Calculated properties

crystal; symmetry; system; theory; remark; result
GeSi3; P3m1; +2.4% biaxial strain in the (0001) plane, other dimensions held; CHGNet 0.3.0 (machine-learned potential); -; "strain energy per atom 9.351 meV atom⁻¹; avg. in-plane stress (+ = tension) 2.648 GPa"
SnSiGe2; P3m1; -3% uniaxial strain along [1-100]; MACE-MPA-0 (machine-learned potential); -; "strain energy per atom 5.308 meV atom⁻¹; uniaxial stress (tension positive) -2.235 GPa"
CrO3; Ama2; under biaxial strain of -2.4% in the (001) plane; r2SCAN+rVV10; -; "strain energy per atom 3.595 meV atom⁻¹; avg. in-plane stress (+ = tension) -1.837 GPa"
CaF2-type NiSi2; -; +1.5% uniaxial strain parallel to [001]; GFN1-xTB (tight binding); -; "strain energy per atom -0.370 meV atom⁻¹; uniaxial stress (tension positive) -0.368 GPa"
TaNb3P4; C2; +2% uniaxial strain along [100]; GGA-PBEsol; -; "strain energy per atom 7.183 meV atom⁻¹; uniaxial stress (tension positive) 7.580 GPa"
Ti3SeS2; Cm; -0.8% uniaxial strain parallel to [100]; GGA-PBEsol; -; "strain energy per atom 0.919 meV atom⁻¹; uniaxial stress (tension positive) -2.469 GPa"
Ba2SnTiO6; P4/mmm; under biaxial strain of -3% in the (001) plane; rigid-ion Morse (force field); -; "strain energy per atom 21.26 meV atom⁻¹; avg. in-plane stress (+ = tension) -8.899 GPa"
Al3NSb2; P3m1; under biaxial strain of -2.4% in the (0001) plane; PBEsol+D3(BJ); doubtful: it includes the strain energy of another functional's geometry; strain energy per atom -11.24 meV atom⁻¹
VMoO5; P4/n; +3.6% shear strain between [001] and [110]; PET-OMat-S (machine-learned potential); -; "strain energy per atom 0.816 meV atom⁻¹; shearing stress 0.594 GPa"
Cd3In2SnO8; Cm; under biaxial strain of -0.8% in the (010) plane; GGA-PBEsol; -; "strain energy per atom 0.904 meV atom⁻¹; avg. in-plane stress (+ = tension) -1.135 GPa"
B3 AlSb; -; under biaxial strain of +0.8% in the (001) plane; TPSS; -; "strain energy per atom 0.923 meV atom⁻¹; avg. in-plane stress (+ = tension) 0.631 GPa"
ordered Hg0.5Zn0.5Se; P3m1; -2.4% uniaxial strain parallel to [1-100]; PW91; -; "strain energy per atom 1.701 meV atom⁻¹; uniaxial stress (tension positive) -0.879 GPa"
Si2GeSn; Pmm2; -2.4% biaxial strain in the (001) plane, other dimensions held; GGA-PBEsol; -; "strain energy per atom 14.85 meV atom⁻¹; avg. in-plane stress (+ = tension) -4.266 GPa"
WS2; -; two-dimensional structure, under an in-plane biaxial strain of +2%; GGA-PBEsol; -; "strain energy per atom 12.24 meV atom⁻¹; average in-plane stress σ_2D (+ tensile, − compressive) 3.446 N/m"
InGa3PAs3; Pm; -0.75% uniaxial strain parallel to [010]; MACE-MPA-0+D3(BJ) (machine-learned potential); -; "strain energy per atom 0.350 meV atom⁻¹; uniaxial stress (tension positive) -0.637 GPa"
Pt3SeS5; -; two-dimensional structure, under an in-plane biaxial strain of +2.25%; GFN1-xTB (tight binding); -; "strain energy per atom 8.892 meV atom⁻¹; average in-plane stress σ_2D (+ tensile, − compressive) 1.631 N/m"
C3Si; P-4m2; +1% biaxial strain in the (001) plane; PET-OMAD-S (machine-learned potential); -; "strain energy per atom 2.799 meV atom⁻¹; avg. in-plane stress (+ = tension) 5.563 GPa"
IrCo; Pm; under biaxial strain of -1% in the (010) plane; PET-OMat-S (machine-learned potential); -; "strain energy per atom 3.827 meV atom⁻¹; avg. in-plane stress (+ = tension) -4.817 GPa"
ordered Ta0.5Nb0.5N; P-6; (0001) biaxial strain, ε_∥ = -2.4%, ε_⊥ = 0; PET-OMat-S (machine-learned potential); -; "strain energy per atom 31.26 meV atom⁻¹; avg. in-plane stress (+ = tension) -18.71 GPa"
SrPbSn2O6; Amm2; -1.5% uniaxial strain parallel to [010]; MACE-MPA-0 (machine-learned potential); -; "strain energy per atom 1.765 meV atom⁻¹; uniaxial stress (tension positive) -2.744 GPa"
ordered Si0.5Ge0.5; Pmma; under biaxial strain of -2% in the (100) plane; rSCAN; -; "strain energy per atom 11.05 meV atom⁻¹; avg. in-plane stress (+ = tension) -4.203 GPa"
GeCN2O; P21; strained +1.5% in shear between [100] and [010]; GGA-PBEsol; -; "strain energy per atom 0.688 meV atom⁻¹; shearing stress 1.536 GPa"
RuCo2NiSi8; R3m; under uniaxial strain of -3% in the [1-100] direction, other dimensions fixed; MACE-MPA-0 (machine-learned potential); -; "strain energy per atom 9.549 meV atom⁻¹; uniaxial stress (tension positive) -7.718 GPa"
Ti2CN; Cmmm; +3% shear strain between [100] and [010]; MACE-MPA-0 (machine-learned potential); -; "strain energy per atom 5.938 meV atom⁻¹; shearing stress 6.465 GPa"
CaCdCl4; -; sheet, +1.5% uniaxial strain in its plane, at right angles to a shortest lattice vector; PET-OMat-S (machine-learned potential); -; "strain energy per atom 0.690 meV atom⁻¹; uniaxial stress as force per unit width (positive for tension) 0.317 N/m"
In2CTe; R3m; under biaxial strain of -2% in the (0001) plane; GGA-PBEsol; -; "strain energy per atom 9.920 meV atom⁻¹; avg. in-plane stress (+ = tension) -3.145 GPa"
wurtzite GaAs; P63mc; -0.8% uniaxial strain parallel to [1-100]; Tersoff (force field); -; "strain energy per atom 0.464 meV atom⁻¹; uniaxial stress (tension positive) -0.823 GPa"
YSc2N3; C2/m; +3% biaxial strain in the (100) plane; PET-OMat-S+D3(BJ) (machine-learned potential); -; "strain energy per atom 27.56 meV atom⁻¹; avg. in-plane stress (+ = tension) 11.48 GPa"
ordered In0.25Al0.75N; Cm; -1% uniaxial strain parallel to [001]; PBE+D3(BJ); -; "strain energy per atom 0.917 meV atom⁻¹; uniaxial stress (tension positive) -2.502 GPa"
Mn3Ge; Pm-3n; under uniaxial strain of +2% in the [001] direction, other dimensions fixed; SevenNet-l3i5 (machine-learned potential); -; "strain energy per atom 3.705 meV atom⁻¹; uniaxial stress (tension positive) 4.785 GPa"
tausonite (SrTiO3); -; +2% uniaxial strain parallel to [110]; rigid-ion Morse (force field); -; "strain energy per atom 3.662 meV atom⁻¹; uniaxial stress (tension positive) 4.802 GPa"
RbAlSiO4; P63; -3% uniaxial strain parallel to [11-20]; GGA-PBE; -; "strain energy per atom 4.280 meV atom⁻¹; uniaxial stress (tension positive) -2.662 GPa"